crystal	space group	case	method	lowest optical phonon at the zone centre (negative if imaginary) [cm⁻¹]
AlBP2	R3m, rhombohedral	at p = 6 GPa	r²SCAN	137.6
MoCo2	Fd-3m	-	r²SCAN	122.6